First-principles data

| Crystal | Symmetry | lab value | Method | Remark | Result |
|---|---|---|---|---|---|
| Te2O3F2 | P-1 | - | r2SCAN+rVV10 | - | gap slope with pressure -29.9 meV/GPa; calculated gap slope with log volume 0.99 eV; calculated least direct gap slope with log volume 0.59 eV; hydrostatic bulk modulus 33.1 GPa |
| SrO | P6_3/mmc | SrO (phase not stated): bulk modulus 87.7 GPa (80 K, from single-crystal elastic constants) | r²SCAN | - | gap slope with pressure 1.5 meV/GPa; calculated gap slope with log volume -0.14 eV; calculated least direct gap slope with log volume 0.27 eV; hydrostatic bulk modulus 92.1 GPa |
| Cs3Fe2Br9 | P6_3/mmc | - | r2SCAN+U+rVV10 | - | gap slope with pressure -41.2 meV/GPa; calculated gap slope with log volume 0.65 eV; calculated least direct gap slope with log volume 0.58 eV; log moment slope with log volume 0.05; hydrostatic bulk modulus 15.9 GPa |
| ErCo(CN)6·4H2O | Cmcm | - | r2SCAN+rVV10 | 4f levels left out | gap slope with pressure 57.1 meV/GPa; calculated gap slope with log volume -2.57 eV; calculated least direct gap slope with log volume -2.99 eV; hydrostatic bulk modulus 44.9 GPa |